[AM05] CsCl-type AuLu: D(E) averaged from about 0.2 eV below to about 0.2 eV above E_F = 0.479 states/eV per atom, Fermi-surface average of v_F = 7.196 10⁵ m/s
[PBE] AlCoNi (P3m1): D(E) averaged from about 0.2 eV below to about 0.2 eV above E_F = 1.331 states/eV per atom, Fermi-surface average of v_F = 2.035 10⁵ m/s, spin polarization near E_F = -67.95 %, largest local spin magnetic moment μ_spin = 1.185 μ_B
[r2SCAN] Re3N (P-6m2), +3% biaxial strain parallel to (11-20), zero out-of-plane strain (remark: doubtful: the k-mesh, or the interpolation on it, may be too coarse): D(E) averaged from about 0.2 eV below to about 0.2 eV above E_F = 0.469 states/eV per atom, Fermi-surface average of v_F = 5.728 10⁵ m/s
[PBEsol] Ti2YLaO6 (P-3m1) (remark: doubtful): D(E) averaged from about 0.2 eV below to about 0.2 eV above E_F = 0.432 states/eV per atom
[r2SCAN] Au3Co3Fe2 (P4mm): D(E) averaged from about 0.2 eV below to about 0.2 eV above E_F = 0.607 states/eV per atom, spin polarization near E_F = -62.39 %, largest local spin magnetic moment μ_spin = 3.243 μ_B
[r2SCAN] Sn2FeMn5 (Amm2): D(E) averaged from about 0.2 eV below to about 0.2 eV above E_F = 0.794 states/eV per atom, spin polarization near E_F = -12.41 %, largest local spin magnetic moment μ_spin = 2.761 μ_B
[PBEsol] ZnCd2MnO4 (P3m1), in the MgCd2ZnO4 lattice: D(E) averaged from about 0.2 eV below to about 0.2 eV above E_F = 0.089 states/eV per atom, spin polarization near E_F = 57.53 %, largest local spin magnetic moment μ_spin = 4.209 μ_B
[PBEsol] Co3Pt2Fe3 (P-4m2), under biaxial strain of +1% in the (001) plane: D(E) averaged from about 0.2 eV below to about 0.2 eV above E_F = 1.009 states/eV per atom, spin polarization near E_F = -59.74 %, largest local spin magnetic moment μ_spin = 2.720 μ_B
[PBE] Hf2Nb3 (Fmmm): D(E) averaged from about 0.2 eV below to about 0.2 eV above E_F = 1.591 states/eV per atom
[LDA] NiMgZn2 (P4/mmm), on the lattice of NiHgZn2: D(E) averaged from about 0.2 eV below to about 0.2 eV above E_F = 0.470 states/eV per atom
[r2SCAN] WTaCAl (R3m): D(E) averaged from about 0.2 eV below to about 0.2 eV above E_F = 0.703 states/eV per atom, Fermi-surface average of v_F = 3.947 10⁵ m/s
[PBE+D3(BJ)] ζ′-SnAu5: D(E) averaged from about 0.2 eV below to about 0.2 eV above E_F = 0.286 states/eV per atom
[PBE] LiCNi3 (Pm-3m): D(E) averaged from about 0.2 eV below to about 0.2 eV above E_F = 0.849 states/eV per atom, spin polarization near E_F = 23.67 %, largest local spin magnetic moment μ_spin = 0.193 μ_B, Hill shear modulus = 52.44 GPa, Young's modulus (Voigt–Reuss–Hill average) = 142.2 GPa, C11 = 314.8 GPa
[optB88-vdW] SnSeTe (P3m1) (remark: doubtful): D(E) averaged from about 0.2 eV below to about 0.2 eV above E_F = 0.467 states/eV per atom
[PBEsol] cubic perovskite CoSrO3 (Pm-3m), under biaxial strain of -1% in the (001) plane: D(E) averaged from about 0.2 eV below to about 0.2 eV above E_F = 0.662 states/eV per atom, spin polarization near E_F = -74.66 %, largest local spin magnetic moment μ_spin = 1.762 μ_B, strain energy E_s = 1.902 meV per atom, ⟨σ_∥⟩ (tension positive) = -2.592 GPa; vs observed: CoSrO3 (cubic perovskite, Pm-3m): ordered moment 2.5 μB (single crystal, for Co, high-pressure synthesis)
[LDA] PbH4 (Cmcm): D(E) averaged from about 0.2 eV below to about 0.2 eV above E_F = 0.150 states/eV per atom